DFT results

Calculations on MgZn2SSe2 (Cm, #8) with DFT (PBEsol) (remark: without LO-TO splitting) yield a highest Γ-point phonon frequency of 337 cm⁻¹.
With r2SCAN meta-GGA, we obtain for InAl4P3As2 (R3m, #160) (at 4.5 GPa) (remark: without LO-TO splitting) a highest Γ-point phonon frequency of 490 cm⁻¹.
With MACE-MPA-0 (machine-learned potential), we obtain for NaFeO6Cl (P312, #149) (remark: doubtful: it relaxed to a cell whose proportions differ from the given one's by over 8%; without LO-TO splitting) a highest Γ-point phonon frequency of 645 cm⁻¹.
Calculations on the Hf-Rh-Au compound Hf2RhAu3 (P4mm, #99) with MACE-MPA-0 (machine-learned potential) (remark: without LO-TO splitting) yield a highest Γ-point phonon frequency of 168 cm⁻¹.